With DFT (r2SCAN), we obtain for a Ga atom (bonded to 4 O; 3.73 Å from the defect) at an O vacancy (charge 0; the missing O was bonded to 2 Ga and 2 Zn; nearest metals Ga at 1.5 Å, Ga at 1.6 Å, Zn at 2.5 Å, Zn at 3.3 Å and Zn at 3.6 Å) in amorphous InGaZnO4 of low density (5.24 g/cm³) (remark: not checked against measurements; a learned potential made the glass; with the core hole its sign may differ) a ΔE_B(Ga 1s, initial state) with respect to the pristine-film Ga average of -0.50 eV and an initial-state chemical shift of the Ga 1s XPS binding energy from the same atom's defect-free value of -0.18 eV.